HSE06 hybrid DFT predicts that the (010) Zr3S surface (No. 63) (5.0 Å film) has an average DOS within approximately ±0.2 eV of the Fermi level of 0.930 states/eV per atom.
GGA-PBEsol gives a neutral As vacancy (site 3 of 3) in Ba2MgCu3As4 (P-4m2) (30-atom cell, from the pure elements) a defect formation energy of 2.79 eV.